{"formula": "trigonal HfSSe", "sg": "P-3m1, no. 164", "xc": "SCAN", "calculated band-gap energy [eV]": 0.44}
{"formula": "cubic As", "sg": "Pm-3m, no. 221", "xc": "PBE+D4", "calculated band-gap energy [eV]": 0.00, "observed": "As (amorphous): band gap = 1.18 eV (300 K)"}
{"formula": "GeSi3O8", "sg": "Cmmm", "xc": "WC", "calculated band-gap energy [eV]": 3.50}
{"formula": "trigonal ScAlN2", "sg": "P3m1, no. 156", "xc": "GW (G0W0 from PBEsol)", "calculated band-gap energy [eV]": 4.11}